{"formula": "bare amorphous InGaZnO4", "case": "surface In atom (bonded to 4 O; 1.1 Å below the surface's top heavy atom)", "xc": "r2SCAN+rVV10", "remark": "one small patch, and a learned potential made the glass", "shortest bond length In-O [Å]": 1.98, "longest bond length In-O [Å]": 2.29}